compound & symmetry & functional & result & measured \\
\hline
KCuH2 & I4/mcm & r2SCAN+rVV10 & density 2.89 g/cm³; cohesive energy 2.50 eV/atom & - \\
Rb2NaLuBr6 & P21/c & r2SCAN+rVV10 & density 4.43 g/cm³; energy above competing phases -9 meV/atom; cohesive energy 3.66 eV/atom & - \\
La2Cd3Pb3 & Pmmm & r2SCAN meta-GGA & density 9.18 g/cm³; cohesive energy 2.93 eV/atom; states at Fermi level 0.47 per eV per atom & - \\
K2MoCl6 (potassium hexachloromolybdate(IV)) & Fm-3m & DFT (PBE) & density 2.53 g/cm³; energy above competing phases -40 meV/atom; cohesive energy 3.29 eV/atom; states at Fermi level 0.81 per eV per atom & - \\
Ba4Al11Sn12 & I-43m & r2SCAN+rVV10 & density 4.85 g/cm³; energy above competing phases 74 meV/atom; cohesive energy 3.64 eV/atom; states at Fermi level 0.52 per eV per atom & - \\
TlCl (thallium monochloride) & P63/mmc & r2SCAN+rVV10 & density 6.29 g/cm³; energy above competing phases 50 meV/atom; cohesive energy 3.00 eV/atom & TlCl (Pm-3m): cohesive energy = 508 kJ/mol (heats of formation); TlCl (cubic, Pm-3m): density = 7 g/cm³ (293 K) \\
Tl4PbSe3 & P4/ncc & r2SCAN+rVV10 & density 9.10 g/cm³; energy above competing phases -2 meV/atom; cohesive energy 3.07 eV/atom & density = 9.067 g/cm³ (tetragonal, calculated from lattice parameters, X-ray) \\
Al2Si2O5(OH)4 & P1 & r2SCAN+D4 & density 2.64 g/cm³; energy above competing phases 8 meV/atom & density = 2.6 g/cm³ (kaolinite, specific gravity) \\
TaRh & P4/mmm & DFT (PBE) & density 14.81 g/cm³; cohesive energy 7.41 eV/atom; states at Fermi level 0.76 per eV per atom & - \\
NbNiAs2 & Pnma & r2SCAN meta-GGA & density 8.11 g/cm³; energy above competing phases -3 meV/atom; cohesive energy 4.75 eV/atom; states at Fermi level 0.38 per eV per atom & - \\
La4PbBi & I4mm & r2SCAN meta-GGA & density 7.71 g/cm³; energy above competing phases -11 meV/atom; cohesive energy 4.27 eV/atom; states at Fermi level 0.49 per eV per atom & - \\
alpha-tungsten(VI) chloride & - & r2SCAN+D4 & density 3.62 g/cm³; energy above competing phases -138 meV/atom & density = 3.52 g/cm³ (288 to 298 K) \\
KFeO2 & Pna21 & DFT (PBE) & density 3.20 g/cm³; energy above competing phases -110 meV/atom; cohesive energy 4.54 eV/atom & - \\
LaTe3 (lanthanum tritelluride) & Cmcm & rev-vdW-DF2 & density 6.75 g/cm³; energy above competing phases -7 meV/atom; states at Fermi level 0.25 per eV per atom & density = 6.88 g/cm³ (orthorhombic (pseudotetragonal)) \\
SrGe3Br6 & P3m1 & r2SCAN+rVV10 & density 4.12 g/cm³; energy above competing phases 62 meV/atom; cohesive energy 3.30 eV/atom & - \\
ScCo2RuB2 & Cmmm & DFT (PBE) & density 7.13 g/cm³; energy above competing phases 45 meV/atom; cohesive energy 6.08 eV/atom; states at Fermi level 0.64 per eV per atom & - \\
Ag2TiO3 (silver metatitanate) & Fddd & r2SCAN meta-GGA & density 6.91 g/cm³; energy above competing phases 97 meV/atom; cohesive energy 4.80 eV/atom & - \\
BaNdCr2O6 & Fm-3m & DFT (PBE) & density 6.78 g/cm³; energy above competing phases 94 meV/atom; states at Fermi level 0.46 per eV per atom & - \\
RbAuS2 & P4/mbm & r2SCAN meta-GGA & density 5.36 g/cm³; energy above competing phases -19 meV/atom; cohesive energy 3.23 eV/atom & - \\
Na6PdAu2 & Immm & DFT (PBE) & density 4.69 g/cm³; energy above competing phases 42 meV/atom; cohesive energy 1.99 eV/atom; states at Fermi level 0.32 per eV per atom & - \\
cubic cesium strontium chloride & - & DFT (PBE) & density 2.90 g/cm³; energy above competing phases 14 meV/atom; cohesive energy 3.67 eV/atom & - \\
La2Ni3Cu14 & R-3m & r2SCAN meta-GGA & density 8.55 g/cm³; energy above competing phases 13 meV/atom; cohesive energy 4.14 eV/atom; states at Fermi level 0.35 per eV per atom & - \\
Cs2AlCrF6 & Fm-3m & r2SCAN+U & density 4.70 g/cm³ & - \\
Al5CrO6(OH)6 & P21/m & r2SCAN+U & density 3.55 g/cm³; energy above competing phases 4 meV/atom & - \\
CsCrCl3 (cesium trichlorochromate(II)) & Pm-3m & r2SCAN+rVV10 & density 3.86 g/cm³; energy above competing phases -11 meV/atom; cohesive energy 3.58 eV/atom; states at Fermi level 0.18 per eV per atom & - \\
PdHfS3 & C2/m & r2SCAN meta-GGA & density 5.93 g/cm³; energy above competing phases 145 meV/atom; cohesive energy 4.99 eV/atom; states at Fermi level 0.20 per eV per atom & - \\
W4MnB5 & Cmcm & r2SCAN meta-GGA & density 14.02 g/cm³; energy above competing phases 16 meV/atom; cohesive energy 6.99 eV/atom; states at Fermi level 0.35 per eV per atom & - \\
Mg4ZnO5 & I4/m & r2SCAN meta-GGA & density 4.30 g/cm³; energy above competing phases 17 meV/atom; cohesive energy 4.94 eV/atom & - \\
YMoIBr5 & F222 & r2SCAN+rVV10 & density 3.46 g/cm³; energy above competing phases 61 meV/atom; cohesive energy 3.72 eV/atom & - \\
Nb2WB2 & Cmmm & r2SCAN meta-GGA & density 10.55 g/cm³; energy above competing phases 39 meV/atom; cohesive energy 7.29 eV/atom; states at Fermi level 0.28 per eV per atom & - \\
CuV2O4 & C2/m & r2SCAN meta-GGA & density 5.12 g/cm³; energy above competing phases 207 meV/atom; cohesive energy 5.57 eV/atom & - \\
Co2TeO6 & P42/mnm & r2SCAN+U & density 6.57 g/cm³ & - \\